Simulation summary

Task: estimate the r2SCAN+rVV10 result for Fe7C3 in Pnma.
Answer: isotropic shear modulus 94.8 GPa, isotropic Young's modulus 253 GPa, isotropic Poisson's ratio 0.335, elastic constant C11 376 GPa, elastic constant C12 181 GPa and elastic constant C13 183 GPa